Y4SnGeSe2 (#10), lattice parameters set to Sc4SnGeSe2 values / PBEsol / density of states within about 0.2 eV of the Fermi level: 0.285 states/eV per atom
Sc4Pd3 (R-3m) / PBEsol / density of states within about 0.2 eV of the Fermi level: 0.839 states/eV per atom / shear modulus (Hill average): 34.82 GPa / Young's modulus (Hill average): 93.51 GPa / elastic constant C11: 143.9 GPa / elastic constant C12: 83.75 GPa / elastic constant C13: 75.34 GPa
α-Fe2O3 (#167), pressurized to 2.5 GPa / HLE17 (remark: doubtful: the result may owe much to the strain of another method's geometry) / density of states within about 0.2 eV of the Fermi level: 0.387 states/eV per atom / spin polarisation near the Fermi level: -2.83 % / largest spin moment on one atom: 4.044 μB; vs expt.: Fe2O3 (α, corundum, R-3c) at ambient pressure: ordered moment = 5 μB (for Fe, approximate, neutron diffraction)
Pd3PtTe6 (R3m) / PBEsol / density of states within about 0.2 eV of the Fermi level: 0.391 states/eV per atom
TaRuCoNi (Pmmm) / r²SCAN / density of states within about 0.2 eV of the Fermi level: 0.505 states/eV per atom / mean Fermi velocity: 4.365 10⁵ m/s / spin polarisation near the Fermi level: -45.03 % / largest spin moment on one atom: 1.480 μB
B2 TiPd, pressurized to 7.5 GPa / LDA / density of states within about 0.2 eV of the Fermi level: 1.454 states/eV per atom / mean Fermi velocity: 3.842 10⁵ m/s
ordered Ta0.5Nb0.5W3 (#65) / PBEsol (remark: doubtful) / density of states within about 0.2 eV of the Fermi level: 0.338 states/eV per atom
TaTiRu2 (#51), (010) in-plane biaxial strain of +1% / r²SCAN / density of states within about 0.2 eV of the Fermi level: 0.579 states/eV per atom / energy relative to the unstrained cell: 3.277 meV/atom / mean in-plane stress, positive in tension: 3.672 GPa
ZrV2SiC4 (#156) / r²SCAN+SOC / density of states within about 0.2 eV of the Fermi level: 0.649 states/eV per atom
YHfNi2 (#123) / WC / density of states within about 0.2 eV of the Fermi level: 0.847 states/eV per atom / mean Fermi velocity: 3.744 10⁵ m/s
Ni2CuAl (P4/mmm) / LDA / density of states within about 0.2 eV of the Fermi level: 0.246 states/eV per atom / mean Fermi velocity: 4.771 10⁵ m/s
YZnAl (#44) / PBEsol / density of states within about 0.2 eV of the Fermi level: 0.675 states/eV per atom
Ti3CrTe6 (#148) / r²SCAN / density of states within about 0.2 eV of the Fermi level: 0.559 states/eV per atom / spin polarisation near the Fermi level: 83.21 % / shear modulus (Hill average): 28.56 GPa / Young's modulus (Hill average): 70.05 GPa / elastic constant C11: 88.79 GPa / elastic constant C12: 22.60 GPa
ReFe2Al (#216) / r²SCAN / density of states within about 0.2 eV of the Fermi level: 0.950 states/eV per atom / mean Fermi velocity: 2.758 10⁵ m/s / spin polarisation near the Fermi level: 16.10 % / shear modulus (Hill average): 59.89 GPa / Young's modulus (Hill average): 162.7 GPa / elastic constant C11: 218.8 GPa
TiW2NiSi4 (#6), uniaxial [010] strain of +1.2% / PBEsol / density of states within about 0.2 eV of the Fermi level: 0.686 states/eV per atom / energy relative to the unstrained cell: 0.359 meV/atom / uniaxial stress, positive in tension: 0.977 GPa
NaZr2Cl6 (P-31m), on the lattice of NaTi2Cl6 / SCAN / density of states within about 0.2 eV of the Fermi level: 1.018 states/eV per atom
A15 Mo3Pt (Pm-3n), +1% biaxial strain in the (001) plane / PBEsol / density of states within about 0.2 eV of the Fermi level: 1.046 states/eV per atom / energy relative to the unstrained cell: 5.102 meV/atom / mean in-plane stress, positive in tension: 5.467 GPa
ordered MnP0.25As0.75 (#6), uniaxial [001] strain of +1.2% / PBEsol / density of states within about 0.2 eV of the Fermi level: 0.548 states/eV per atom / spin polarisation near the Fermi level: -52.62 % / largest spin moment on one atom: 1.654 μB / energy relative to the unstrained cell: 1.286 meV/atom / uniaxial stress, positive in tension: 2.576 GPa
CrCo3 (Pmmm) / PBEsol / density of states within about 0.2 eV of the Fermi level: 1.340 states/eV per atom / mean Fermi velocity: 2.538 10⁵ m/s / spin polarisation near the Fermi level: -28.86 % / shear modulus (Hill average): 136.8 GPa / Young's modulus (Hill average): 349.0 GPa / largest spin moment on one atom: 1.169 μB
NaCl-type GaTe / LDA / density of states within about 0.2 eV of the Fermi level: 0.367 states/eV per atom / mean Fermi velocity: 12.31 10⁵ m/s
SrCu2Ga2 (P4/nmm) / r²SCAN / density of states within about 0.2 eV of the Fermi level: 0.425 states/eV per atom
Hf2OF5 (#71) / PBEsol+U / density of states within about 0.2 eV of the Fermi level: 0.372 states/eV per atom
Ta2Fe3Co (#166), two-up, one-down spin sequence / r²SCAN / density of states within about 0.2 eV of the Fermi level: 0.832 states/eV per atom / spin polarisation near the Fermi level: 19.26 % / largest spin moment on one atom: 2.785 μB
V5Pt3 (P-4m2) / PBEsol / density of states within about 0.2 eV of the Fermi level: 1.384 states/eV per atom